Compound & Space group & Method & Remark & Result \\
\hline
RbSi2N2I3 & No. 59 & HSE03 & - & calculated electronic band gap 0.00 eV \\
Y2SnGe & Pm & MACE-MPA-0 (machine-learned potential) & - & atomic volume 25.4 Å^3/atom \\
TiHfGaAl & No. 47 & r²SCAN & without LO-TO splitting & highest Γ-point phonon frequency 314 cm⁻¹ \\
Ta6Te3S & No. 38 & rVV10 & - & mean density of states in a window of roughly ±0.4 eV centred on EF 0.586 states/eV per atom; isotropic shear modulus μ (Hill approximation) 27.82 GPa; aggregate Young's modulus Y (VRH) 72.75 GPa; highest Γ-point phonon frequency of the simulation cell 286.1 cm⁻¹; alloy formation enthalpy from the I4/mmm parent compounds Ta3Te2 and Ta3S2 5.586 meV per atom; isotropic Poisson ratio (VRH) 0.308 \\